harmonic transition-state theory on rev-vdW-DF2 run on elementary step cyclo[C(CHCH)CHCHCHCHCH]* → cyclo[C(CHCH)CCHCHCHCH]* + H* on the Ru(101̄5) surface (remark: this method missed its lab check on barriers) finished: 200 °C forward rate constant, log10(k/s⁻¹) = 6.7, 300 °C forward rate constant, log10(k/s⁻¹) = 7.9, 400 °C forward rate constant, log10(k/s⁻¹) = 8.7, log10(k_rev/s⁻¹) at 300 °C, per site at unit coverages = 5.5
r2SCAN-D4//ωB97X-D3(BJ) run on gas-phase ion-pair formation e⁻ + nOctSH → CH3CH2CH2CH2CH2CH2CH2CH2⁺ (rearranged) + SH⁻ + e⁻, parent molecule: 1-octanethiol (remark: not checked against measurements) finished: reaction threshold energy from thermochemistry at 0 K = 7.55 eV
HISS run on O vacancy near the interface of monoclinic HfO₂(001) on amorphous SiO₂, z = 0.7 Å into m-HfO₂, with z = 0 at interface 1 (remark: one site in one model; the same calculation in HSE06 missed its lab check) finished: height of the +2/+1 charge-state transition level above the valence band maximum of monoclinic HfO₂ = 4.47 eV, height of the +1/0 charge-state transition level above the valence band maximum of monoclinic HfO₂ = 5.15 eV
r²SCAN run on amorphous InGaZnO₄ with a low mass density of 5.24 g cm⁻³, O atom (bonded to 2 In and 1 Zn; 3.68 Å from the defect) at an O vacancy holding two H (charge 0; as two H on metals; the missing O was bonded to 2 Ga and 2 Zn; nearest metals Ga at 1.8 Å, Zn at 2.1 Å, Ga at 2.7 Å, Zn at 2.7 Å and Zn at 3.6 Å) (remark: not checked against measurements; a learned potential made the glass; includes a lasting rearrangement of the glass; with the core hole its sign may differ) finished: O 1s XPS binding energy shift (initial-state approximation) referenced to the mean of all O sites in the defect-free film = -0.69 eV, initial-state contribution to the O 1s binding energy shift, referenced to the same atom with no defect present = -0.20 eV
rev-vdW-DF2 run on a-SiO₂ terminated by OH at an areal density of 4.1 nm⁻², band of the O-H stretch of OH bonded to Si (2 modes per cell) at the reacting site before the step O-H* + Hf(NEtMe)4 → O-Hf(NEtMe)3* + HNEtMe, 1.5 nm² supercell (remark: such values missed their lab check in r2SCAN+rVV10; one small patch, and a learned potential made the glass) finished: intensity-weighted average harmonic wavenumber = 3716 cm-1
r2SCAN ΔSCF run on alpha-Al2O3 (space group R-3c), Ru on Al's site, charge -1, atom: O with 3 Al at 1.80 to 1.92 Å and 1 Ru at 2.07 Å, 2.1 Å from the defect (remark: such values missed their lab check) finished: O 1s XPS chemical shift relative to the defect-free host = -0.96 eV, initial-state term of ΔEB(O 1s) (defective minus perfect crystal) = -0.75 eV, core-hole screening component of the oxygen 1s XPS chemical shift vs. the defect-free crystal = -0.21 eV
r2SCAN with semicore states run on amorphous In-Ga-Zn-O (In:Ga:Zn = 4:2:3), O atom (bonded to 2 Ga and 2 Zn at 1.84 to 2.17 Å), quenched structure 1, no defects (remark: such values missed their lab check; a learned potential made the glass) finished: ¹⁷O quadrupole coupling C_Q (eQV_zz/h) = -2.58 MHz
ωB97X-D3(BJ) run on gaseous YO(OH)⁺, doublet, cation of: hydroxooxoyttrium finished: vibrational wavenumber in the harmonic approximation (mode 1 out of 6, lowest first) = 130 cm-1, vibrational wavenumber in the harmonic approximation (mode 2 out of 6, lowest first) = 420 cm-1, vibrational wavenumber in the harmonic approximation (mode 3 out of 6, lowest first) = 487 cm-1, vibrational wavenumber in the harmonic approximation (mode 4 out of 6, lowest first) = 624 cm-1, vibrational wavenumber in the harmonic approximation (mode 5 out of 6, lowest first) = 746 cm-1, vibrational wavenumber in the harmonic approximation (mode 6 out of 6, lowest first) = 3925 cm-1
transition-state theory with Eckart tunneling on ωB97M-V//ωB97X-D3(BJ) (ωB97X-V for some structures) run on vapor-phase NH₃ addition to MoOF₄ producing Mo(NH₂)(OH)F₄ (remark: not checked against measurements; may be far slower at low pressure) finished: log₁₀[k∞(100 °C)/(cm³ molec⁻¹ s⁻¹)] = -34.2, log₁₀[k∞(200 °C)/(cm³ molec⁻¹ s⁻¹)] = -29.8, log₁₀[k∞(300 °C)/(cm³ molec⁻¹ s⁻¹)] = -26.9, log₁₀[k∞(400 °C)/(cm³ molec⁻¹ s⁻¹)] = -24.8
HISS run on F on O's site in amorphous In-Ga-Zn oxide (In:Ga:Zn = 1:2:1) (remark: a learned potential made the glass; not checked against measurements; the sites that gave a value needn't be typical) finished: σ(ΔE_rxn) over sites for filling V_O from ½F₂ (q = 0 → +1, EF = EC) = 0.48 eV, σ(ΔE_rxn) over sites for filling V_O from ½F₂ (q = +2 → +1, EF = EC) = 0.44 eV
HSE06 (partly with r2SCAN force constants) + T-matrix and Boltzmann transport run on 3C-GaP, Sb substitutional on Ga (SbGa), 1×10²⁰ cm⁻³ of defects in the +2 charge state, neglecting phonon-carrier scattering (remark: the same calculation in r2SCAN missed its lab check on dopants that give free carriers; the defect's scattering is probably a little low) finished: average phonon-defect scattering rate at 0.5 THz due to force-constant changes only = 0.0013 ns⁻¹, average phonon-defect scattering rate at 1 THz due to force-constant changes only = 0.026 ns⁻¹, average phonon-defect scattering rate at 1.5 THz due to force-constant changes only = 0.16 ns⁻¹, average phonon-defect scattering rate at 2 THz due to force-constant changes only = 0.72 ns⁻¹, average phonon-defect scattering rate at 3 THz due to force-constant changes only = 24 ns⁻¹
r2SCAN on r2SCAN+rVV10 geometries run on hydroxylated monoclinic HfO2(-111), with 2.3 terminal OH and 2.3 bridging OH per nm², reacted HBr (split into Br (on Hf) and H (on O)), coverage 0.76 per nm² (remark: other products may be lower) finished: adsorbate-induced vacuum level shift relative to the adsorbate-free surface = 0.23 eV